Simulation summary

| Formula | Space group | Case | Theory | Remark | Result |
|---|---|---|---|---|---|
| GaN | - | Sc$_\text{Ga}$–N$_\text{i}$ center, charge 0, spin 1/2, about C1 symmetry, nucleus: Ga with 4 N at 1.92 to 1.94 Å, 2.75 Å from the atom with the most spin | DD-PBE0 on HSE06 geometries | - | quadrupole coupling eQVzz/h of ⁶⁹Ga 19.9 MHz; net spin on the atom (in its Voronoi cell) 0.029 electrons |
| CuAu-I ordered In$_{0.5}$Ga$_{0.5}$As | - | S$_\text{i}$ center, atomically ordered alloy, minimum-energy site along the migration pathway | PBEsol | a rival form or path lies close; not checked against measurements | relaxation volume (charge 0) 20.3 Å³ |
| wurtzite ZnO(10-10), initially bare, with O replaced by 2 Cl at 1.5 per nm² | - | recoil ejection of Zn from the surface, kick along the outward normal to the Zn atom, which has 2 Zn-O and 2 Zn-Cl bonds to the surface and lies 2.85 Å below the highest atom, 1.34 nm² cell at 0 K, one trajectory after a recoil of 13.85 eV, the departing fragment being the kicked atoms with any ligands that hung on them, less any that have broken away | r²SCAN molecular dynamics | - | force pulling the departing fragment back (at 8.43 fs) 3.66 eV/Å; force pulling the departing fragment back (at 17.53 fs) 2.95 eV/Å; force pulling the departing fragment back (at 25.57 fs) 1.25 eV/Å; force pulling the departing fragment back (at 35.45 fs) 1.85 eV/Å; force pulling the departing fragment back (at 45.85 fs) 2.82 eV/Å; force pulling the departing fragment back (at 55.38 fs) 2.12 eV/Å |
| bilayer of GaSe-type GaInTe2 (Te-Ga-In-Te from the bottom) in AbbA BccB stacking | - | stacking written from the bottom layer up, anion sites capitalized | r²SCAN+rVV10 | not checked against measurements | electrostatic potential step (vacuum above minus below) -281.1 mV; electron transfer from the lower layer to the upper 1.11 ×10¹² cm⁻² |
| gas-phase protolysis Cu(P(CH3)3)Cp + N2H4 → Cu(P(CH3)3)(NH2NH) + CpH | - | - | ωB97X-D3(BJ) | - | reaction entropy at 298 K and 1 bar 26.9 J/(mol K); zero-point contribution to the reaction enthalpy -4.5 kJ/mol |
| (101) surface of α-cristobalite SiO$_2$ with 4.9 Q³ silanols per nm² | - | reaction O-GaMe2* + N2O → O-GaMe(OMe)* + N2 (oxidant's insertion; following O-H* + GaMe3 → O-GaMe2* + CH4; the grafted Ga is bonded to one O and one OH of the surface), A$_{cell}$ = 1.63 nm² | transition-state theory on HSE06-D3(BJ)//r²SCAN+rVV10 | not checked against measurements | log10 of the rate of crossing the barrier in s⁻¹ (from the gas at 1 Torr, per free site, 100 °C) -24.7; log10 of the rate of crossing the barrier in s⁻¹ (from the gas at 1 Torr, per free site, 200 °C) -18.8; log10 of the rate of crossing the barrier in s⁻¹ (from the gas at 1 Torr, per free site, 300 °C) -15.0; log10 of the rate of crossing the barrier in s⁻¹ (from the gas at 1 Torr, per free site, 400 °C) -12.3; log10 of the rate constant of crossing the barrier in s⁻¹ (from the adsorbed state, 100 °C) -18.0; log10 of the rate constant of crossing the barrier in s⁻¹ (from the adsorbed state, 200 °C) -11.5 |
| InP | - | P$_\text{In}$–S$_\text{P}$ center, charge +1, C3v symmetry, local vibrational mode: the 5th highest of 6 found about its light atoms, shared by the defect's P and S, in a phonon gap | r2SCAN | further local modes may be missing | share of the mode's kinetic energy (on the defect's P) 0.54; share of the mode's kinetic energy (on the defect's S) 0.12; share of the mode's kinetic energy (on a P 2.27 Å from the defect's P, the highest in share of 3 such) 0.07; share of the mode's kinetic energy (on a P 2.27 Å from the defect's P, the 2nd highest in share of 3 such) 0.07; share of the mode's kinetic energy (on a P 2.27 Å from the defect's P, the 3rd highest in share of 3 such) 0.07; angle of the motion from a ⟨111⟩ direction (for the defect's P) 1 degrees |
| amorphous In-Ga-Zn oxide (In:Ga:Zn = 4:1:1) | - | O atom (bonded to 3 In and 1 Zn; 3.67 Å from the defect) at an O vacancy with one H 4.2 Å away (charge -1; as H on metal; the missing O was bonded to 1 In and 2 Ga; the metals nearest to the vacant site are Zn at 1.7 Å, In at 1.8 Å, In at 2.3 Å, In at 2.4 Å and Ga at 3.5 Å) | r2SCAN | not checked against measurements; a learned potential made the glass; metals trap two of the electrons, and in HSE06 such forms are almost never as stable as charge +1; without the cell's charged background, about 0.2 eV higher per unit of positive charge; with the core hole its sign may differ | initial-state O 1s binding-energy shift (relative to its element's mean in the defect-free film) 0.53 eV; initial-state O 1s binding-energy shift (relative to the same atom without the defect) -0.14 eV |
| gaseous Zr(vinyl)(NMe2)3⁺ | - | doublet, rearranged, cation of: tris(dimethylamido)(vinyl)zirconium | ωB97X-D3(BJ) | - | zero-point energy 7.798 eV |
| hexagonal NbSi$_2$ | P6$_2$22 | interstitial Mo (Mo$_\text{i}$) diffusion | RPBE on r²SCAN geometries | not checked against measurements | migration barrier (in all three dimensions) 0.83 eV; solution energy at the highest saddle (against bulk Mo) 5.25 eV |
| wurtzite AlN | P63mc | Cr on Al's site, charge -1, 4 unpaired electrons, no free-carrier scattering, averaged over directions | HSE06 (partly with r²SCAN force constants) + T-matrix and Boltzmann transport | the same calculation in r2SCAN missed its lab check on dopants that give free carriers; the defect's scattering is probably a little low; leaves out scattering by the defect's spin or reorientation | threshold defect concentration (lowering the lattice thermal conductivity at 300 K by 10%) 3.4e+18 cm⁻³; threshold defect concentration (lowering the lattice thermal conductivity at 300 K by 50%) 6.1e+19 cm⁻³ |
| hydroxylated anatase TiO2(001), with 4.7 terminal OH per nm² | - | surface O atom (bonded to H, and to C of the adsorbate; accepting an H bond from O, donating an H bond to O; 1.4 Å above the adsorbate-free surface's top heavy atom) beside reacted butanal (turned into C4H9O2 (with OH from the slab, on Ti)), coverage 0.78 per nm² | PBEsol ΔSCF on r²SCAN+rVV10 geometries | the real surface's full reconstruction is left out; other products may be lower | core-level O 1s binding energy (from the vacuum level of the adsorbate-free surface, calibrated to one measured line) 538.39 eV; core-level O 1s binding-energy shift (relative to the substrate's own line) 2.70 eV |
| ferroelectric Pca2_1 Hf$_{0.5}$Zr$_{0.5}$O$_2$(111) film sandwiched between Ru(0001) electrodes under short-circuit conditions | - | 6 cation layers thick, ordered cation sublattice, hcp Ru matched to the film's in-plane cell, single-domain model with abrupt interfaces, polarization taken relative to cubic fluorite, Ta-substituted first electrode plane at the top interface, polarization pointing toward that interface | r²SCAN+rVV10 | not checked against measurements; the film became distorted at an interface | out-of-plane zero-field polarization of the structure in the film's middle (counted from cubic fluorite) 25.9 μC/cm²; electric displacement field in the film's middle 24.2 μC/cm²; out-of-plane strain in the film's middle (relative to the bulk at the same in-plane lattice) 0.2 %; mean out-of-plane polar cation-anion offset in the bulk 0.17 Å |
| gas-phase dissociation Co(CO)2(NO)(PMe3) → Co(CO)(NO)(PMe3) + CO | - | - | r²SCAN-D4//ωB97X-D3(BJ) | not checked against measurements | bond dissociation energy at 0 K 2.16 eV |
| Cl substituting for Si at the coincidence interface of B20 CoSi(001) with Ru(0001) | - | one solute atom per 0.96 nm², matched at 5:15 surface cells, rotated by 11.6°, Ru strained by 2.5% and -1.4% | r2SCAN | not checked against measurements; an idealized interface, with no sites tried inside the Ru; r2SCAN probably overstates its magnetism; may not be fully relaxed; the host has moments that may be an artifact; the interface was relaxed in a higher electronic state | segregation energy from a substitutional site in bulk CoSi (negative if bound) (most stable site) -1.71 eV |
| hydroxylated (-111) face of monoclinic-phase HfO$_2$ with singly coordinated OH at 2.3 nm⁻² and bridging OH at 2.3 nm⁻² | - | band of the rock of CH3 bonded to Si (the higher in wavenumber of 2 such; 3 modes per cell) at the reacting site after the step O-H* + SiMe3(NMe2) → O-SiMe3* + HNMe2, 1.3 nm² per periodic cell | r²SCAN+rVV10 | such values missed their lab check in r2SCAN+rVV10; the product may have lower forms | harmonic wavenumber of the band's lowest mode 833 cm-1; harmonic wavenumber of the band's highest mode 849 cm-1 |
| gas-phase dissociative electron attachment e⁻ + MgCp(NEt2) → MgCp + NEt2⁻ | - | - | r²SCAN-D4//ωB97X-D3(BJ) | not checked against measurements | thermochemical threshold energy at 0 K 2.17 eV |
| monoclinic (P21/c) HfO2 with Mg on 6.25% of the cation sites and Mo on 6.25% of the cation sites | - | stress-free, one quasi-random Hf28Mg2Mo2O64 cell | LDA | not checked against measurements | mean optical permittivity 5.26 |
| amorphous In-Ga-Zn oxide (In:Ga:Zn = 2:3:1) | - | O atom (bonded to 1 Ga and 2 Zn; 2.73 Å from the defect) at an O vacancy holding two H (charge +2; as one H on metal and a hydroxyl; the missing O was bonded to 2 In and 1 Ga; nearest metals Ga at 1.8 Å, In at 2.1 Å, In at 2.5 Å, Ga at 2.9 Å and Zn at 3.1 Å) | r2SCAN | not checked against measurements; a learned potential made the glass; without the cell's charged background, about 0.2 eV higher per unit of positive charge; with the core hole its sign may differ | initial-state O 1s binding-energy shift (relative to its element's mean in the defect-free film) 0.16 eV; initial-state O 1s binding-energy shift (relative to the same atom without the defect) 0.23 eV |
| tetragonal ordered Ga$_{0.5}$Al$_{0.5}$Sb | P-4m2 | Rh$_\text{Al}$ center, ordered phase of the alloy | DD-RSH-CAM | - | distance from the Rh atom to its nearest neighbour, Sb (charge -2) 2.57 Å; displacement of the Rh atom from the lattice site (charge -2) 0.20 Å |
| CH$_3$N adsorbed on the Pt (111) facet | - | - | optB88-vdW//rev-vdW-DF2 | the same calculation in rev-vdW-DF2 missed its lab check | formation energy (against CH4(g), NH3(g) and H2(g)) 0.77 eV |
| a-InGaZnO$_4$ cooled at a rate of 3 × 10¹² K/s | - | O atom (of a hydroxyl; neighbours Ga at 1.85 Å (which has 4 O), Ga at 2.14 Å (5 O); H at 0.992 Å; 0.99 Å from the defect) at interstitial H (charge +1; as a hydroxyl; nearest metals Ga at 2.3 Å, Ga at 2.6 Å, In at 2.8 Å, In at 3.1 Å and In at 3.1 Å) | r²SCAN with half a core hole | such values missed their lab check; a learned potential made the glass | shift of the onset of the O K-edge absorption (relative to the same atom without the defect) 1.30 eV; shift of the centroid of the O K-edge absorption (relative to the same atom without the defect) 1.07 eV |
| gaseous Se(SiMe3)2 | - | name: bis(trimethylsilyl)selenium | G0W0@ωB97X-D3(BJ)//ωB97X-D3(BJ) | - | binding energy of occupied level 7 (counted from the highest, with levels of like energy grouped) 13.9 eV; binding energy of occupied level 8 (counted from the highest, with levels of like energy grouped) 14.4 eV; binding energy of occupied level 9 (counted from the highest, with levels of like energy grouped) 14.8 eV; binding energy of occupied level 10 (counted from the highest, with levels of like energy grouped) 15.3 eV; binding energy of occupied level 11 (counted from the highest, with levels of like energy grouped) 15.9 eV |
| a 2-atom Sb cluster on bare β-Si3N4(0001) | - | unreacted with the surface | rev-vdW-DF2 | the same calculation in r2SCAN+rVV10 missed its lab check; the surface is metastable, as it has a lower form | energy of the heaped or upright form less the flat-lying form 3.11 eV |
| amorphous-phase In$_2$O$_3$ | - | In atom (bonded to 5 O; 2.56 Å from the defect) at interstitial H (charge -1; as a hydroxyl; nearest metals In at 2.6 Å, In at 2.7 Å, In at 2.7 Å, In at 2.9 Å and In at 3.5 Å) | r2SCAN | not checked against measurements; a learned potential made the glass; it may ionize in a larger cell; metals trap two of the electrons, and in HSE06 such forms are almost never as stable as charge +1; includes a lasting rearrangement of the glass; without the cell's charged background, about 0.2 eV higher per unit of positive charge; with the core hole its sign may differ | initial-state In 1s binding-energy shift (relative to its element's mean in the defect-free film) 0.23 eV; initial-state In 1s binding-energy shift (relative to the same atom without the defect) -0.01 eV |
| vitreous TiSi$_2$O$_6$ | - | one Ne atom, at one cell's bottleneck, in a ring of 2 Ti, 4 Si and 6 O atoms, centred 1.91 Å from the nearest atom of the undisturbed glass, closest contact Ne to O 2.45 Å, at the transition state | r²SCAN+rVV10 | a learned potential made the glass | harmonic wavenumber of the guest with the glass held still (highest mode) 260 cm-1; harmonic wavenumber of the guest with the glass held still (2nd highest mode) 150 cm-1 |
| a single Sb adatom at a B step (with a triangular microfacet) of Ag(111) | - | - | transition-state theory on r²SCAN+rVV10 | this method missed its lab check on barriers; the prefactor is assumed, and may be tenfold off | rate per path of descending the step by exchange (25 °C) 7.7e+10 s⁻¹ |
| a regular Si-Si bond with added N near the interface of SiO2 on Si0.5Ge0.5(001) strained to Si | - | 1.6 Å into the Si0.5Ge0.5 from interface 1 | HSE06 | one site in one model; its rebonding leaves an atom further out short of a bond | net spin moment (charge state -1) 0.00 μB; length of the N atom's shortest bond, to Si (charge state -1) 1.729 Å; intrinsic atomic orbital (IAO) charge of the N atom (charge state -1) -1.10 e |
| aqueous cleavage of the Ge-Ge bond of GeH3-GeH3 (a cluster model of germanium) by NH2O⁻ | - | with 3 extra water molecules treated explicitly, 1 mol L⁻¹ etchant, direct pathway involving no adduct | ωB97M-V/SMD//B3LYP-D4 | this method missed its lab check; the change with temperature is unreliable; ωB97M-V's barriers for Ge and SiGe are far above those from measured etch rates | Gibbs energy barrier at 80 °C (largest rise from the reactants or any minimum reached first) 122.7 kJ/mol; log10 of the Eyring rate per bond in s⁻¹ (80 °C, 1 mol/L of etchant) -5.3 |
| 0.25 ML O(hcp)/Ru(0001)-(2×2) | - | surface Ru atom (bonded to 9 Ru, and to I of the adsorbate; 1.2 Å below the adsorbate-free surface's top heavy atom) beside intact adsorbed HI, coverage 0.99 × 10¹⁴ cm⁻² | PBEsol ΔSCF on r²SCAN+rVV10 geometries | its lab check passed, but had no case like this; at best metastable, as a reacted form is lower | core-level Ru 3d5/2 binding energy (from the Fermi level, calibrated to one measured line) 279.64 eV; core-level Ru 3d5/2 binding-energy shift (relative to the substrate's own line) -0.35 eV |
| gas-phase reaction Ru(cyclo[CHCHCHCHN])(EtCp) + Si(O)(OSiH3)3 → Ru(cyclo[C(CHCH3)CHCHCHCH])(cyclo[CHCHCHCHN]) + Si(OH)(OSiH3)3 | - | second reactant: a molecular model of a non-bridging oxygen, which is an Si-O radical; surface modeled: silica | PW6B95-D3(BJ)//ωB97X-D3(BJ) | not checked against measurements | reaction enthalpy at 298 K -128.8 kJ/mol |
| Ta(110) with a terrace Cl density of 4.9 per nm² | - | etch step *TaO + *Cl → TaOCl(g) (the Ta is an adatom, and takes Cl from the terrace), 1.23 nm² slab cell | r²SCAN+rVV10 | other bonds change too | Ta-Cl distance at the transition state (a bond that the reaction forms) 2.54 Å; lower bound on the transition state's imaginary frequency 77 cm-1 |